Computed values

a regular Si-O bond near the interface of amorphous HfO2 on amorphous SiO2, 1.3 Å into the amorphous SiO2 from interface 1, total charge 0, reaction: Si-O + a free H atom → Si• + H-O by r2SCAN+rVV10 (remark: one path at one site in one model; the bonds that change differ from those named; the path may cross electronic states; an end point may not be fully relaxed; more than one step, with one saddle converged; not checked against measurements) → ΔE‡ (forward) 1.95 eV